Q: What does rigid-ion Morse (force field) give for tetragonal Ti2CaSrO6 in I-42m (remark: doubtful: the cell and its end members may not have kept one structure)?
A: The energy of mixing from CaTiO3 and SrTiO3 in the I4/mcm structure is 12.34 meV/atom.